## argutite (GeO2)
GLLB-SC results
calculated minimum direct gap minus fundamental gap from GLLB-SC: 0.00 eV

## W2Pt2C (P-3m1), (01-12) surface plane
r2SCAN results
workfunction: 4.74 eV